First-principles data

PBEsol run on wurtzite GaN doped with 16.7% Y on the cation sites, zero stress, single Ga40Y8N48 SQS, homogeneous polarization switching via the nonpolar h-BN-like phase finished: spontaneous polarisation along c, taken as half the switched charge = 120.4 μC/cm2
r2SCAN+rVV10 run on wurtzite-phase AlN, film orientation (0001), biaxial strain +2%, switching path: uniform, via layered hexagonal finished: spontaneous polarisation along c, taken as half the switched charge = 125.6 μC/cm2, mean anion displacement between the two polarization states, relative to the cations = 1.108 Å, path-averaged effective charge of an anion = -3.02 e
r²SCAN run on wurtzite GaN doped with 16.7% Gd on the cation sites, (0001) epitaxial film, biaxial strain of +2%, alloy modelled by one Ga40Gd8N48 SQS, spatially uniform P reversal passing through hexagonal BN-like layers finished: spontaneous polarisation along c, taken as half the switched charge = 111.9 μC/cm2
PBEsol run on wurtzite GaN doped with 50% Sc on the cation sites, (0001) epitaxial film, biaxial strain of +2%, alloy modelled by one Ga24Sc24N48 SQS, spatially uniform P reversal passing through hexagonal BN-like layers finished: spontaneous polarisation along c, taken as half the switched charge = 81.5 μC/cm2
r²SCAN run on wurtzite GaN doped with 25% Sc on the cation sites, (0001) epitaxial film, biaxial strain of +1%, alloy modelled by one Ga36Sc12N48 SQS, spatially uniform P reversal passing through hexagonal BN-like layers finished: spontaneous polarisation along c, taken as half the switched charge = 116.5 μC/cm2
LDA run on wurtzite GaN doped with 8.33% Y on the cation sites, (0001) epitaxial film, biaxial strain of 0%, alloy modelled by one Ga44Y4N48 SQS, spatially uniform P reversal passing through hexagonal BN-like layers finished: spontaneous polarisation along c, taken as half the switched charge = 129.5 μC/cm2
LDA run on wurtzite AlN doped with 16.7% Y on the cation sites, (0001) epitaxial film, biaxial strain of -1%, alloy modelled by one Al40Y8N48 SQS, spatially uniform P reversal passing through hexagonal BN-like layers finished: spontaneous polarisation along c, taken as half the switched charge = 126.5 μC/cm2
r²SCAN run on wurtzite ZnO doped with 66.7% Mg on the cation sites, (0001) epitaxial film, biaxial strain of +1%, alloy modelled by one Mg32Zn16O48 SQS, spatially uniform P reversal passing through hexagonal BN-like layers finished: spontaneous polarisation along c, taken as half the switched charge = 73.5 μC/cm2
PBEsol run on ZrO2 in space group Pca2₁ (No. 29), stress-free, uniform polarization reversal with the polar and spacer layers swapping roles (remark: not checked against measurements) finished: spontaneous polarisation along c, taken as half the switched charge = 54.5 μC/cm2
PBEsol run on wurtzite AlN doped with 33.3% Sc on the cation sites, (0001) epitaxial film, biaxial strain of -3%, alloy modelled by one Al32Sc16N48 SQS, spatially uniform P reversal passing through hexagonal BN-like layers finished: spontaneous polarisation along c, taken as half the switched charge = 128.2 μC/cm2
LDA run on wurtzite AlN with Zn on 12.5% of the cation sites and compensating vacancies on 4.17% of the N sites, zero stress, single Al42Zn6N46 SQS, homogeneous polarization switching via the nonpolar h-BN-like phase finished: spontaneous polarisation along c, taken as half the switched charge = 124.8 μC/cm2
r²SCAN run on wurtzite GaN doped with 16.7% Y on the cation sites, (0001) epitaxial film, biaxial strain of 0%, alloy modelled by one Ga40Y8N48 SQS, spatially uniform P reversal passing through hexagonal BN-like layers finished: spontaneous polarisation along c, taken as half the switched charge = 120.1 μC/cm2
r²SCAN run on wurtzite GaN doped with 50% Sc on the cation sites, zero stress, single Ga24Sc24N48 SQS, homogeneous polarization switching via the nonpolar h-BN-like phase finished: spontaneous polarisation along c, taken as half the switched charge = 103.0 μC/cm2
r²SCAN run on oxygen-deficient, yttrium-doped ZrO2 in the polar Pca21 structure (compensating vacancies on 1.56% of O sites, dopants on 6.25% of cation sites and filling adjacent cation layers one by one along the c axis), mechanically free, Zr30Y2O63 cell, homogeneous polarization reversal along the pathway through the tetragonal polymorph finished: spontaneous polarisation along c, taken as half the switched charge = 43.3 μC/cm2
r²SCAN run on wurtzite Al0.75Sc0.25N with Ga on 50% of the cation sites, stress-free, one quasi-random Ga24Sc12Al12N48 cell, uniform polarization reversal through the layered hexagonal structure finished: spontaneous polarisation along c, taken as half the switched charge = 120.9 μC/cm2
r²SCAN run on wurtzite Al0.75Sc0.25N doped with 4.17% Gd on the cation sites, zero stress, single Al34Sc12Gd2N48 SQS, homogeneous polarization switching via the nonpolar h-BN-like phase finished: spontaneous polarisation along c, taken as half the switched charge = 114.5 μC/cm2
r2SCAN+rVV10 run on wurtzite Al0.75Sc0.25N doped with 8.33% Ga on the cation sites, (0001) epitaxial film, biaxial strain of -3%, alloy modelled by one Al32Sc12Ga4N48 SQS, spatially uniform P reversal passing through hexagonal BN-like layers finished: spontaneous polarisation along c, taken as half the switched charge = 135.0 μC/cm2, mean anion displacement between the two polarization states, relative to the cations = 1.272 Å, path-averaged effective charge of an anion = -2.90 e
r2SCAN+rVV10 run on wurtzite AlN doped with 16.7% Gd on the cation sites, zero stress, single Al40Gd8N48 SQS, homogeneous polarization switching via the nonpolar h-BN-like phase finished: spontaneous polarisation along c, taken as half the switched charge = 121.2 μC/cm2, mean anion displacement between the two polarization states, relative to the cations = 1.170 Å, path-averaged effective charge of an anion = -2.98 e
r²SCAN run on wurtzite-phase GaN, film orientation (0001), biaxial strain +2%, switching path: uniform, via layered hexagonal finished: spontaneous polarisation along c, taken as half the switched charge = 126.2 μC/cm2
LDA run on wurtzite GaN carrying Zn on the cation sublattice at 2.08% site occupancy and O on the anion sublattice at 2.08% site occupancy, zero stress, single Ga47ZnN47O SQS, homogeneous polarization switching via the nonpolar h-BN-like phase finished: spontaneous polarisation along c, taken as half the switched charge = 135.5 μC/cm2
LDA run on wurtzite ZnO doped with 33.3% Mg on the cation sites, (0001) epitaxial film, biaxial strain of +3%, alloy modelled by one Zn32Mg16O48 SQS, spatially uniform P reversal passing through hexagonal BN-like layers finished: spontaneous polarisation along c, taken as half the switched charge = 69.4 μC/cm2
r2SCAN+rVV10 run on wurtzite GaN doped with Sc (41.7% of all cation sites), with the dopants restricted to alternating c-planes, homogeneous ferroelectric switching via the layered hexagonal (h-BN-like) state, Ga28Sc20N48 supercell, zero external stress finished: spontaneous polarisation along c, taken as half the switched charge = 113.4 μC/cm2, mean anion displacement between the two polarization states, relative to the cations = 1.191 Å, path-averaged effective charge of an anion = -2.98 e
r2SCAN+rVV10 run on ZrO2 in the polar orthorhombic Pca2₁ phase with Y on 12.5% of the cation sublattice, layered by filling adjacent cation planes ⊥ b in turn, and charge-compensating vacancies on 3.12% of O sites, mechanically free, Zr28Y4O62 cell, homogeneous polarization reversal along the pathway through the tetragonal polymorph (remark: the polar phase is strongly distorted; includes an atom's hop to another site) finished: spontaneous polarisation along c, taken as half the switched charge = 32.3 μC/cm2, mean anion displacement between the two polarization states, relative to the cations = 0.360 Å, path-averaged effective charge of an anion = -1.99 e
r2SCAN+rVV10 run on wurtzite Al0.67Sc0.33N doped with 25% Ga on the cation sites, zero stress, single Al20Sc16Ga12N48 SQS, homogeneous polarization switching via the nonpolar h-BN-like phase finished: spontaneous polarisation along c, taken as half the switched charge = 113.9 μC/cm2, mean anion displacement between the two polarization states, relative to the cations = 1.110 Å, path-averaged effective charge of an anion = -3.02 e
PBEsol run on defective WZ Al0.83Sc0.17N ([V_cation] = 4.17% of cation sites, [V_N] = 4.17% of N sites, mutually compensating), zero stress, single Al38Sc8N46 SQS, homogeneous polarization switching via the nonpolar h-BN-like phase finished: spontaneous polarisation along c, taken as half the switched charge = 101.7 μC/cm2
r2SCAN+rVV10 run on wurtzite AlN doped with 8.33% Gd on the cation sites, zero stress, single Al44Gd4N48 SQS, homogeneous polarization switching via the nonpolar h-BN-like phase finished: spontaneous polarisation along c, taken as half the switched charge = 127.3 μC/cm2, mean anion displacement between the two polarization states, relative to the cations = 1.169 Å, path-averaged effective charge of an anion = -2.98 e
r²SCAN run on wurtzite Al0.75Sc0.25N with Y on 16.7% of the cation sites, (0001) film at +1% biaxial strain, one quasi-random Al28Sc12Y8N48 cell, uniform polarization reversal through the layered hexagonal structure finished: spontaneous polarisation along c, taken as half the switched charge = 94.2 μC/cm2
r2SCAN+rVV10 run on wurtzite AlN doped with 41.7% Sc on the cation sites, (0001) epitaxial film, biaxial strain of -3%, alloy modelled by one Al28Sc20N48 SQS, spatially uniform P reversal passing through hexagonal BN-like layers finished: spontaneous polarisation along c, taken as half the switched charge = 123.4 μC/cm2, mean anion displacement between the two polarization states, relative to the cations = 1.217 Å, path-averaged effective charge of an anion = -2.92 e
r2SCAN+rVV10 run on wurtzite AlN doped with 8.33% Gd on the cation sites, (0001) epitaxial film, biaxial strain of +3%, alloy modelled by one Al44Gd4N48 SQS, spatially uniform P reversal passing through hexagonal BN-like layers finished: spontaneous polarisation along c, taken as half the switched charge = 112.7 μC/cm2, mean anion displacement between the two polarization states, relative to the cations = 1.047 Å, path-averaged effective charge of an anion = -3.05 e
r2SCAN+rVV10 run on wurtzite GaN with B on 8.33% of the cation sites, (0001) film at -1% biaxial strain, one quasi-random Ga44B4N48 cell, uniform polarization reversal through the layered hexagonal structure finished: spontaneous polarisation along c, taken as half the switched charge = 142.2 μC/cm2, mean anion displacement between the two polarization states, relative to the cations = 1.283 Å, path-averaged effective charge of an anion = -2.94 e
r²SCAN run on wurtzite AlN doped with 4.17% B on the cation sites, (0001) epitaxial film, biaxial strain of +3%, alloy modelled by one Al46B2N48 SQS, spatially uniform P reversal passing through hexagonal BN-like layers finished: spontaneous polarisation along c, taken as half the switched charge = 123.3 μC/cm2
LDA run on wurtzite Al0.67Sc0.33N doped with 16.7% B on the cation sites, zero stress, single Al24Sc16B8N48 SQS, homogeneous polarization switching via the nonpolar h-BN-like phase finished: spontaneous polarisation along c, taken as half the switched charge = 100.0 μC/cm2